Simulation summary

| compound | space group | method | remark | formation energy [eV per atom] | experimental value |
|---|---|---|---|---|---|
| ZrNi5Ag2 | I4/mmm | WC | doubtful: it includes the strain energy of another functional's geometry | -0.10 | - |
| MgBe<sub>2</sub>BaB<sub>2</sub>O<sub>6</sub>F<sub>2</sub> | #147 | RPA@r2SCAN | - | -3.21 | - |
| Al<sub>3</sub>Rh<sub>8</sub>Mg<sub>4</sub>Si | #221 | r²SCAN | - | -0.89 | - |
| CuAlCo<sub>2</sub> | #99 | HSE06 | doubtful: it includes the strain energy of another functional's geometry | -0.12 | - |
| Na<sub>2</sub>O | #186 | RPA@r2SCAN | - | -1.34 | Na2O (α, cubic): formation enthalpy -418 kJ/mol (298 K) |
| Co<sub>4</sub>Fe<sub>3</sub>Si | #139 | HSE06 | - | -0.49 | - |
| Pd<sub>6</sub>SbTe<sub>2</sub> | #107 | PET-MAD-S 1.6 (machine-learned potential) | - | -0.39 | - |
| Hg<sub>4</sub>SnS<sub>2</sub>Te<sub>3</sub> | #107 | PET-OMAD-S (machine-learned potential) | - | -0.10 | - |
| Sn2Ge2Si3 | R3m | SCAN | - | 0.13 | - |
| Hg<sub>2</sub>MgS<sub>2</sub>Se | #36 | r²SCAN | - | -0.65 | - |
| RhSn2 | Pnma | PBEsol | - | -0.34 | - |
| CoTa | #11 | r2SCAN+rVV10 | - | -0.15 | - |
| fluorite-type SiO<sub>2</sub> | #225 | LDA | - | -2.05 | SiO2 (phase not stated): formation enthalpy -909 kJ/mol (from combustion enthalpy of the element) |
| AgAlSiO4 | I-4 | r²SCAN | - | -2.55 | - |
| Co4RuSi5 | P4/m | HSE06 | - | -0.25 | - |
| AgPt<sub>2</sub>La<sub>3</sub>Mg<sub>3</sub> | #189 | rVV10 | doubtful: it includes the strain energy of another functional's geometry | -0.70 | - |
| Sn3S2Se4 | P3m1 | LDA | doubtful: it includes the strain energy of another functional's geometry | -0.38 | - |
| SnIn<sub>2</sub>STe<sub>2</sub> | #156 | r²SCAN | - | -0.36 | - |
| ZrHf2PtS8 | P3m1 | rev-vdW-DF2 | - | -1.41 | - |
| Pt<sub>2</sub>B | #194 | PBEsol | - | -0.20 | - |
| Nb<sub>3</sub>As<sub>2</sub> | #83 | r²SCAN | - | -0.68 | - |
| BaPdPt2O6 | Cmmm | r²SCAN | - | -1.11 | - |
| Cd<sub>3</sub>Pb<sub>3</sub>S<sub>2</sub>Se<sub>4</sub> | #164 | PBEsol | - | -0.51 | - |
| Y4TiN5 | I4/m | BEEF-vdW | - | -1.62 | - |